Computed values

Q: What does DFT-PBEsol give for antifluorite Mg2C (uniaxially strained by -3.6% along [001])?
A: The hole eff. mass (directional harmonic avg.) is 0.373 m_0, the energy difference ΔE with respect to the unstrained lattice is 16.31 meV per atom and the uniaxial tensile stress (negative in compression) is -11.14 GPa.

Q: What does DFT-PBEsol give for CdBeSSe [P3m1]?
A: The E_form is -0.60 eV/atom.

Q: What does DFT (LDA) give for monoclinic tungsten titanium oxide WTi3O8 [#12]?
A: The magnetic moment per atom is 0.00 μ_B/atom.

Task: estimate the DFT-PBE result for tetragonal lead bismuth tantalum oxide Pb2BiTaO6 [#123].
Answer: E_form -1.48 eV/atom

Q: What does DFT-r2SCAN give for rhombohedral intermetallic TiIn [#166]?
A: The N(E) within ~0.2 eV of EF is 1.010 states/eV per atom and the mean carrier speed at the Fermi energy is 2.990 10⁵ m/s.

Task: estimate the PBE+D3(BJ) result for rhombohedral ordered InSe0.5S0.5 [#160].
Answer: electron band mass 0.11 m_0

Task: estimate the DFT-r2SCAN result for orthorhombic bismuth niobium telluride BiNbTe4 [#74].
Answer: length of lattice vector a 7.668 Å, b 8.896 Å, c 12.19 Å, density 6.487 g/cc, mean nearest-neighbor separation 2.862 Å and distance from tellurium to the closest atom in its first coordination shell 2.810 Å

Q: What does DFT-PBEsol give for tetragonal intermetallic NiRu [#123] (using the NiFe cell parameters)?
A: The bulk elastic modulus is 452 GPa.